Computed values

We ran optB86b-vdW on r²SCAN geometries on Rh in solid solution in ZrB2 (space group P6/mmm) (rich limits from the elemental reference phases or the onset of spontaneous vacancy formation, neglecting secondary compound phases) (remark: not checked against measurements; may not be converged with the cell's size; this route is in doubt) and found that its activation energy for interstitial diffusion at equilibrium under Zr-rich conditions, referenced to the most stable site is 7.64 eV and its activation energy for interstitial diffusion at equilibrium under B-rich conditions, referenced to the most stable site is 8.73 eV.
We ran rev-vdW-DF2//r²SCAN+rVV10 on the etch reaction PdCl2(s) + HNMe2(g) → PdCl(NMe2)(g) + HCl(g) of bulk PdCl2 (space group Pnnm) (remark: only r2SCAN+rVV10 has a lab check's verdict; another spin state is close in energy) and found that its overall energy of reaction per atom etched is 2.82 eV.
When gaseous CoH(cod) (name: (1,5-cyclooctadiene)hydridocobalt) is calculated with ωB97M-V//ωB97X-D3(BJ) (remark: a ground state's spin is unsure), the ground-state spin multiplicity (2S + 1) is 3.
We ran ωB97X-D3(BJ) (ωB97X-V for some structures) on the gas-phase oxidative addition Ru(PhEt) + H2S → RuH(PhEt)(SH) (PhEt: ethylbenzene) and found that its entropy of activation along the spin-triplet route from free reactants at 298 K (1 bar standard state) is -143.0 J/(mol K) and its zero-point vibrational energy (ZPVE) contribution to the enthalpy of activation from the isolated reactants on the triplet surface is 5.4 kJ mol⁻¹.
We ran HISS on B on Si's site next to N on Si's site in diamond cubic Si (space group Fd-3m) (net spin 0 μB at charge 0 and 1 μB at charge -1) (remark: such values missed their lab check) and found that its vertical emission energy for radiative capture of an electron by the defect in charge state 0 is 0.13 eV, its vertical electron photoionization energy of the defect in charge state -1 is 0.31 eV, its vertical emission energy for radiative capture of a hole by the defect in charge state -1 is 1.11 eV and its optical ionization energy (vertical) for hole detrapping from charge 0 is 1.30 eV.
When gaseous SiF3(OEt) (name: ethoxytrifluorosilane) is calculated with G0W0@ωB97X-D3(BJ)//ωB97X-D3(BJ) (remark: not checked against measurements), the binding energy of occupied level 13, counted from the highest, with levels of like energy grouped is 20.2 eV, the binding energy of occupied level 14, counted from the highest, with levels of like energy grouped is 21.5 eV, the binding energy of occupied level 15, counted from the highest, with levels of like energy grouped is 25.1 eV, the binding energy of occupied level 16, counted from the highest, with levels of like energy grouped is 32.3 eV, the binding energy of occupied level 17, counted from the highest, with levels of like energy grouped is 37.9 eV and the binding energy of occupied level 18, counted from the highest, with levels of like energy grouped is 38.7 eV.
We ran r²SCAN+rVV10 on the band of the antisymmetric C-H stretch of CH3 bonded to Ga (4 modes per cell) at the reacting site after the step GaMe3 → GaMe2* + Me* on bare Ru(0001) surface (1.0 nm² surface cell) (remark: not checked against measurements; the product may have lower forms) and found that its out-of-plane IR intensity per cell is 4.6 km/mol.
When Si on La's site next to interstitial O in hexagonal La2O3 (space group P-3m1) (charge +2, spin 1/2, about Cs symmetry, nucleus: O with 1 O at 1.32 Å and 2 La at 2.59 Å, part of the defect and with the most spin) is calculated with HSE, the ¹⁷O HFC principal value Aii (lowest in magnitude) is 50.4 MHz, the ¹⁷O A-tensor eigenvalue of intermediate magnitude is 53.0 MHz, the ¹⁷O HFC principal value Aii (greatest in magnitude) is -243 MHz and the core contribution to the ¹⁷O Fermi contact term is 81.9 MHz.